First-principles data

1. Sn on Si's site near the interface of SiO2 on Si0.75Ge0.25(001) strained to Si, layer: amorphous SiO2, distance from interface 1: 1.1 Å, bonded atoms: 4 O: hybrid DFT (HSE06) (remark: one site in one model; shallow levels aren't counted) stable charge across the gap of Si0.75Ge0.25 0.00 e
2. Si-Si bond cleavage in SiH(SiH3)2-SiH3 (a cluster model of silicon) by HF2⁻ in aqueous solution, 1 M etchant, no further explicit water, associative pathway, an alternative to the lowest one found: r²SCAN-D4/SMD//B3LYP-D4 (remark: this method missed its lab check; with so few waters the barrier may be far off) Gibbs energy barrier at 25 °C (largest rise from the reactants or any minimum reached first) 89.8 kJ/mol
3. Si/Ti-terminated Ti5Si3(0001) with one Si atom 5.1 Å below the surface replaced by Cu: rev-vdW-DF2 (remark: this method missed its lab check on pure metals) substitution energy (Cu taken from solid Cu, Si returned to solid Si) 2.12 eV
4. the reaction Rh(MeCp)(chd)* → Rh(cyclo[C(CH2)CHCHCHCH])(chd)* + H* on Rh(111) precovered with 7.6 O per nm², 1.57 nm² cell, chd: 1,3-cyclohexadiene: harmonic transition-state theory on r²SCAN+rVV10//rev-vdW-DF2 (remark: the same calculation in rev-vdW-DF2 missed its lab check on clean surfaces' barriers; includes a transfer of charge that depends on the cell, and is probably overstated; the layer has a lower arrangement that the search missed; the barrier may be too high, as the path starts above the reactants' lowest state; the layer rearranges into a higher form than its reference, and a lower one may exist; the search may have missed a lower arrangement of the layer; the slab's lower magnetic state isn't used; may be too fast, as any rise to the separated fragments isn't counted) log10 of the forward rate constant in s⁻¹ (200 °C) 8.4, log10 of the forward rate constant in s⁻¹ (300 °C) 9.0, log10 of the forward rate constant in s⁻¹ (400 °C) 9.5
5. clean β-Si3N4(0001) surface, Co atom (bonded to 7 C, and to Si of the surface) of intact adsorbed CoCp(CO)2, surface coverage 0.67 nm⁻²: HSE06 ΔSCF on r²SCAN+rVV10 geometries (remark: not checked against measurements; the surface is metastable, as it has a lower form; less sure for a transition metal in a compound) core-level Co 2p3/2 binding-energy shift (relative to Co bonded to 7 C in gaseous CoCp(CO)2) -0.30 eV
6. alpha-quartz SiO2 in P3221, S on O's site next to Zr on Si's site, net spin 1 μB at charge +3 and 0 μB at charge +2, in a metastable form at charge +2: hybrid DFT (HSE06) (remark: it has rearranged away from the named sites; an unsure charge correction; such values missed their lab check) relaxation energy (charge +3, from the geometry of charge +2) 1.88 eV, relaxation energy (charge +2, from the geometry of charge +3) 1.47 eV
7. initially clean Ag(100) after adsorption of 0.8 O atoms per nm², 1.33 nm^2 surface supercell: r²SCAN+rVV10 mean Bader charge before the modification (surface Ag bonded to 1 O of the added atoms) -0.02 e, mean Bader charge after the modification (surface Ag bonded to 1 O of the added atoms) 0.18 e, mean length of the intact back bonds to Ag before the modification (surface Ag bonded to 1 O of the added atoms) 2.870 Å, mean length of the intact back bonds to Ag after the modification (surface Ag bonded to 1 O of the added atoms) 2.905 Å
8. the aqueous oxidation of the Si-Ge bond of Si(GeH3)2(OH)-GeH3 (a cluster model of SiGe) by H2SO5, 3 further explicit waters, etchant at 1 mol/L, its parts already together, multistep oxidation: r²SCAN-D4/SMD//B3LYP-D4 (remark: this method missed its lab check; ωB97M-V's barriers for Ge and SiGe are far above those from measured etch rates) Gibbs energy barrier at 25 °C (largest rise from the reactants or any minimum reached first) 78.5 kJ/mol, log10 of the Eyring rate per bond in s⁻¹ (25 °C, 1 mol/L of preassociated etchant) -1.0